Simulation summary

We ran r2SCAN+rVV10 on hexagonal Hf<sub>3</sub>N [P6<sub>3</sub>22, hexagonal] and found that its total magnetic moment per atom is 0.00 μ_B/atom. We ran r2SCAN+rVV10 on BaCuScS3 [Cmcm] and found that its total magnetic moment per atom is 0.00 μ_B/atom. When Pr3Bi2Te [C2/c] is calculated with r2SCAN+rVV10 (remark: 4f moments left out), the total magnetic moment per atom is 0.00 μ_B/atom. When orthorhombic RuSi<sub>2</sub> [Cmce, orthorhombic] is calculated with PBEsol, the total magnetic moment per atom is 0.00 μ_B/atom. When MgZn2-type Re<sub>2</sub>Y is calculated with r2SCAN, the total magnetic moment per atom is 0.00 μ_B/atom. When tetragonal Br<sub>5</sub>Cs<sub>2</sub>In [I4mm, tetragonal] is calculated with r2SCAN+rVV10, the total magnetic moment per atom is 0.00 μ_B/atom. We ran r2SCAN on tetragonal In<sub>2</sub>Mg<sub>2</sub>Pd [I4/mmm, tetragonal] and found that its total magnetic moment per atom is 0.00 μ_B/atom. When tetragonal Ag<sub>4</sub>Se<sub>5</sub>Sn [I4/m, tetragonal] is calculated with optB86b-vdW, the total magnetic moment per atom is 0.00 μ_B/atom. When cubic AgF [Pm-3m, cubic] is calculated with PBE0, the total magnetic moment per atom is 0.00 μ_B/atom. We ran r2SCAN+rVV10 on cubic PtSbTe [P2<sub>1</sub>3, cubic] and found that its total magnetic moment per atom is 0.00 μ_B/atom. We ran r2SCAN on Ba2Si3 [Cmcm] and found that its total magnetic moment per atom is 0.00 μ_B/atom. When Y2Pt2In [P4/mbm] is calculated with r2SCAN, the total magnetic moment per atom is 0.00 μ_B/atom. We ran r2SCAN on rhombohedral Nb<sub>7</sub>Rh [R-3m, rhombohedral] and found that its total magnetic moment per atom is 0.00 μ_B/atom. We ran r2SCAN on Ca2Sb2O7 [Fd-3m] and found that its total magnetic moment per atom is 0.00 μ_B/atom. When tetragonal Mg<sub>3</sub>MnO<sub>4</sub> [I4/mmm, tetragonal] is calculated with r2SCAN+U, the total magnetic moment per atom is 0.00 μ_B/atom. When rhombohedral P<sub>2</sub>Se<sub>6</sub>Sn [R3, rhombohedral] is calculated with HSE06, the total magnetic moment per atom is 0.00 μ_B/atom. When orthorhombic Li<sub>6</sub>Sr<sub>5</sub> [Cmmm, orthorhombic] is calculated with r2SCAN, the total magnetic moment per atom is 0.00 μ_B/atom. When tetragonal Al<sub>2</sub>AsCuSe<sub>2</sub> [I-4m2, tetragonal] is calculated with r2SCAN+rVV10, the total magnetic moment per atom is 0.00 μ_B/atom. We ran r2SCAN on tetragonal AsKNa<sub>2</sub>O<sub>4</sub> [I-42m, tetragonal] and found that its total magnetic moment per atom is 0.00 μ_B/atom. When monoclinic SSeZr [P2<sub>1</sub>/m, monoclinic] is calculated with r2SCAN+rVV10, the total magnetic moment per atom is 0.00 μ_B/atom. We ran r2SCAN+rVV10 on tetragonal EuNd<sub>2</sub>S<sub>4</sub> [I-42d, tetragonal] (remark: 4f moments left out; the magnetic order is undecided) and found that its total magnetic moment per atom is 1.00 μ_B/atom. When monoclinic O<sub>8</sub>Te<sub>3</sub>Zn<sub>2</sub> [C2/c, monoclinic] is calculated with HSE06, the total magnetic moment per atom is 0.00 μ_B/atom. We ran HSE06 on WOI2Br [P42/mnm] and found that its total magnetic moment per atom is 0.00 μ_B/atom. We ran r2SCAN on melilite-type Ba<sub>2</sub>Ge<sub>2</sub>O<sub>7</sub>Zn and found that its total magnetic moment per atom is 0.00 μ_B/atom. When α-GaLiO<sub>2</sub> [R-3m, rhombohedral] is calculated with HSE06, the total magnetic moment per atom is 0.00 μ_B/atom. When tetragonal SiTeY<sub>2</sub> [I4<sub>1</sub>/amd, tetragonal] is calculated with r2SCAN+rVV10, the total magnetic moment per atom is 0.00 μ_B/atom. We ran r2SCAN+rVV10 on Sr2Bi2S5 [P-3m1] and found that its total magnetic moment per atom is 0.00 μ_B/atom. We ran r2SCAN+rVV10 on ZnSnBi2 [I-42d] and found that its total magnetic moment per atom is 0.00 μ_B/atom. We ran r2SCAN+U on orthorhombic AgCaO<sub>4</sub>V [Pnma, orthorhombic] and found that its total magnetic moment per atom is 0.00 μ_B/atom. When wurtzite BiGa is calculated with HSE06+D3, the total magnetic moment per atom is 0.00 μ_B/atom. We ran HSE06 on GaAl3N4 [Pmn21] and found that its total magnetic moment per atom is 0.00 μ_B/atom. We ran HSE06 on wolframite NiO<sub>4</sub>W and found that its total magnetic moment per atom is 0.00 μ_B/atom.